Computed values

AM05 gives Al2Ru in I4/mmm (-1.5% biaxial strain in the (100) plane) an E_strained − E_unstrained of 6.689 meV atom⁻¹ and an average in-plane normal stress (+ tensile, − compressive) of -5.264 GPa.

r²SCAN gives Ge3Si in P21/m (+1% biaxial strain in the (001) plane) an E_strained − E_unstrained of 2.394 meV atom⁻¹ and an average in-plane normal stress (+ tensile, − compressive) of 1.858 GPa.

PBEsol gives In3GaAs2Sb2 in Fmm2 (+1.5% biaxial strain in the (001) plane) an E_strained − E_unstrained of 2.573 meV atom⁻¹ and an average in-plane normal stress (+ tensile, − compressive) of 0.999 GPa.

r²SCAN gives Al5In2As4Sb3 in R3m (+1.5% uniaxial strain along [0001], other dimensions held) an E_strained − E_unstrained of 2.312 meV atom⁻¹ and a uniaxial stress (tension positive) of 1.797 GPa.

SevenNet-0 (machine-learned potential) gives GaTi2C MAX phase (-1.5% biaxial strain in the (11-20) plane) an E_strained − E_unstrained of 4.860 meV atom⁻¹ and an average in-plane normal stress (+ tensile, − compressive) of -3.786 GPa.

MEAM (force field) predicts that PtCu3 in Pmm2 (-1% uniaxial strain along [010]) (remark: doubtful: it relaxed to a cell whose proportions differ from the given one's by over 8%) has an E_strained − E_unstrained of 0.685 meV atom⁻¹ and a uniaxial stress (tension positive) of -1.705 GPa.

r²SCAN gives ordered Sn0.5Ge0.5Se in C2/m (+2% uniaxial strain along [0001], other dimensions held) an E_strained − E_unstrained of 2.581 meV atom⁻¹ and a uniaxial stress (tension positive) of 1.819 GPa.

PET-OMat-S (machine-learned potential) predicts that CrIr7 in Fm-3m (-1.5% biaxial strain in the (111) plane) has an E_strained − E_unstrained of 15.57 meV atom⁻¹ and an average in-plane normal stress (+ tensile, − compressive) of -12.15 GPa.

MACE-MPA-0 (machine-learned potential) predicts that CoFeMn2C4 in I-4 (-3.6% uniaxial strain along [001]) has an E_strained − E_unstrained of 2.512 meV atom⁻¹ and a uniaxial stress (tension positive) of -2.047 GPa.

PET-OMAD-S+D3(BJ) (machine-learned potential) predicts that GaInS3 in Cmc21 (-0.5% uniaxial strain along [001]) has an E_strained − E_unstrained of 0.175 meV atom⁻¹ and a uniaxial stress (tension positive) of -0.540 GPa.

PET-OMAD-S (machine-learned potential) predicts that Nb2HfSi2C5 in R3m (-4.5% biaxial strain in the (0001) plane) has an E_strained − E_unstrained of 57.61 meV atom⁻¹ and an average in-plane normal stress (+ tensile, − compressive) of -16.53 GPa.

r²SCAN gives RhAuSe2 in P63/mmc (+2.25% shear strain between [0001] and [11-20]) an E_strained − E_unstrained of 0.438 meV atom⁻¹ and a shear stress τ of 0.281 GPa.

GFN1-xTB (tight binding) gives wurtzite InP (-1.6% biaxial strain in the (10-10) plane) an E_strained − E_unstrained of 4.969 meV atom⁻¹ and an average in-plane normal stress (+ tensile, − compressive) of -1.868 GPa.

SevenNet-0 (machine-learned potential) predicts that SnFeAg2S4 in Fmm2 (+2% biaxial strain in the (001) plane) has an E_strained − E_unstrained of 2.489 meV atom⁻¹ and an average in-plane normal stress (+ tensile, − compressive) of 0.856 GPa.

MACE-MPA-0 (machine-learned potential) gives NiFeCaSi2 in I-4m2 (-1% biaxial strain in the (001) plane) an E_strained − E_unstrained of 1.665 meV atom⁻¹ and an average in-plane normal stress (+ tensile, − compressive) of -1.738 GPa.

SevenNet-0 (machine-learned potential) predicts that Mn2TmGe2 in I4/mmm (+3% biaxial strain in the (110) plane, other dimensions held) has an E_strained − E_unstrained of 22.80 meV atom⁻¹ and an average in-plane normal stress (+ tensile, − compressive) of 6.784 GPa.